First-principles data

Ba2Mo2O10Sn in P-1, #2, spin-restricted; r²SCAN; computed minimum direct band gap: 3.72 eV
Cu2Mn3Se4 in Pna21, #33; HSE; computed minimum direct band gap: 2.18 eV
As2CuLuZn in P3m1, #156; HSE; computed minimum direct band gap: 1.29 eV
As4SiTe7 in P-3m1, #164; HSE; computed minimum direct band gap: 0.37 eV
Mg7Sb2Si2 in Cmm2, #35; HSE; computed minimum direct band gap: 0.61 eV
Ba2Mn2O5 in Ama2; HSE; computed minimum direct band gap: 3.13 eV; computed band gap including spin-orbit coupling: 3.12 eV
FeSc3O6 in P1; r2SCAN+U; computed minimum direct band gap: 2.50 eV
Na2HfS3 in C2/m; r2SCANh; computed minimum direct band gap: 3.21 eV; mass density: 4.29 g/cm^3; energy above the convex hull of competing phases: -194 meV per atom
PtSe4Y2 in P21/c, #14; r2SCAN+rVV10; computed minimum direct band gap: 1.10 eV
AgNbO5Ti in C2/m, #12; r²SCAN; computed minimum direct band gap: 2.24 eV
O5Pb2Zr in P21/c, #14; r2SCAN+rVV10; computed minimum direct band gap: 1.95 eV
Au2BaGeS4 in C2221, #20; HSE; computed minimum direct band gap: 2.01 eV
As2CaMn2 in I4/mmm, #139; HSE; computed minimum direct band gap: 1.30 eV
Ag3CuTeS in P1; HSE06+D3; computed minimum direct band gap: 0.40 eV; mass density: 7.65 g/cm^3
GaO6Sc2Ti in Pna21, #33; HSE; computed minimum direct band gap: 2.63 eV; mass density: 4.35 g/cm^3
BaH6MnRu in Cc, #9; HSE; computed minimum direct band gap: 2.57 eV
Ca2F13Li9MgO in I4/mmm, #139; HSE; computed minimum direct band gap: 5.87 eV
BaCuF7La in P-1, #2; r²SCAN; computed minimum direct band gap: 1.57 eV
B2O6RhY in C2/c, #15; r²SCAN; computed minimum direct band gap: 2.32 eV
Li4Ca2MgSi2N6 in C2/m; HSE; computed minimum direct band gap: 4.63 eV
B2Mo2O9 in P21/c, #14; HSE; computed minimum direct band gap: 3.72 eV
Bi2Mn2O7 in Fd-3m, #227; HSE; computed minimum direct band gap: 2.05 eV
CsPbVSe4 in P212121; HSE; computed minimum direct band gap: 1.74 eV; computed band gap including spin-orbit coupling: 1.58 eV
Ga2V2S5 in P-3m1; HSE; computed minimum direct band gap: 1.62 eV